* TaMo in R-3m: GGA-PBEsol formation energy 0.24 eV/atom